GFN1-xTB (tight binding) run on B4PN3 (P-43m, cubic) (remark: doubtful) finished: m_e* = 0.52 m₀
r2SCAN+rVV10 run on BN (P-6m2) finished: m_e* = 0.79 m₀
RPBE run on Pb5S4Se (C2/m) (remark: doubtful) finished: m_e* = 0.16 m₀
DFT (PBEsol) run on lithium niobium bismuth oxide Li2NbBiO6 (R-3, rhombohedral) finished: m_e* = 0.71 m₀
DFT (PBE) run on CsKH2F4 (I422, tetragonal) finished: m_e* = 0.52 m₀
DFT (PBEsol) run on SnGeO4 (I-4m2) finished: m_e* = 0.23 m₀
WC run on Sr3Si6N2O12 (P-3) finished: m_e* = 0.46 m₀
MS2 run on ordered Ga0.5Al0.5Te (P3m1, trigonal) finished: m_e* = 0.36 m₀
vdW-DF-C09 run on NaSc3HgSb2As2 (Cmm2, orthorhombic) (remark: doubtful: the gap is so narrow that the bands may be inverted) finished: m_e* = 0.14 m₀
PBE+D3(BJ) run on WSSe (R3m, rhombohedral), atomically thin sheet, 3 layers (remark: doubtful) finished: m_e* = 0.68 m₀
WC run on barium tin titanium oxide Ba2SnTiO6 (Fm-3m, cubic) finished: m_e* = 0.45 m₀
DFT (PBEsol) run on yttrium scandium indium nitride YSc2InN4 (C2/m, monoclinic) finished: m_e* = 0.42 m₀
DFT (PBEsol) run on Ga4As2BrCl (Pm) finished: m_e* = 0.42 m₀
PBE+D3(BJ) run on 3R-MoSSe, atomically thin sheet, 3 layers (remark: doubtful) finished: m_e* = 0.55 m₀
PBE+D4 run on gallium sulfide GaS (R-3m, rhombohedral), atomically thin sheet, 1 layer finished: m_e* = 0.22 m₀
optB88-vdW run on Ge5SSe2Te2 (Cm, monoclinic) finished: m_e* = 0.14 m₀
DFT (PBE) run on cubic ZnIn2S4 (Fd-3m) finished: m_e* = 0.11 m₀
DFT (PBEsol) run on B3P2Sb (I-4m2) (remark: doubtful) finished: m_e* = 0.33 m₀
r2SCAN meta-GGA run on Ti4N4SO (Cm, monoclinic) finished: m_e* = 1.00 m₀
GLLB-SC run on Sn3PtSe8 (C2/m) finished: m_e* = 0.37 m₀
DFT (PBEsol) run on copper cadmium scandium sulfide CuCd2ScS4 (I-42m, tetragonal) finished: m_e* = 0.30 m₀
DFT-LDA run on SnGe7Se5S3 (Pm, monoclinic) finished: m_e* = 0.24 m₀
mBJ run on aluminum indium gallium oxide AlInGa2O6 (R3, rhombohedral) finished: m_e* = 0.33 m₀
DFT (PBEsol) run on HfSnS4 (Imma) (remark: doubtful) finished: m_e* = 0.26 m₀